DFT results

## Ti2CrN3 (Immm)
HSEsol results
highest spin magnetic moment among all atomic sites: 2.231 μB

## vanadium cobalt nickel silicide (V2CoNiSi2) (P-4m2, no. 115)
DFT (PBE) results
highest spin magnetic moment among all atomic sites: 0.317 μB